Simulation summary

Mn₂Pt₉Ga intermetallic (P4/mmm) by r2SCAN meta-GGA -> shear modulus of elasticity 81.3 GPa, E-modulus 218 GPa, Poisson's ratio ν 0.34, density ρ 17.9 g/cm^3, hydrostatic bulk modulus 231 GPa, elastic anisotropy index Aᵁ 0.28
ordered Sr₀.₇₅Ca₀.₂₅Zn (P4/mmm) by r2SCAN meta-GGA -> shear modulus of elasticity 19.4 GPa, E-modulus 47.7 GPa, Poisson's ratio ν 0.23, density ρ 4.18 g/cm^3, hydrostatic bulk modulus 29.6 GPa, elastic anisotropy index Aᵁ 0.20
molybdenum boride (Mo₂B₃) (Cmcm) by r2SCAN meta-GGA -> shear modulus of elasticity 178 GPa, E-modulus 450 GPa, Poisson's ratio ν 0.26, density ρ 7.97 g/cm^3, hydrostatic bulk modulus 318 GPa, elastic anisotropy index Aᵁ 0.26
HfZr₆Nb intermetallic (Amm2) by r2SCAN meta-GGA -> shear modulus of elasticity 28.9 GPa, E-modulus 79.3 GPa, Poisson's ratio ν 0.37, density ρ 7.56 g/cm^3, hydrostatic bulk modulus 102 GPa, elastic anisotropy index Aᵁ 1.2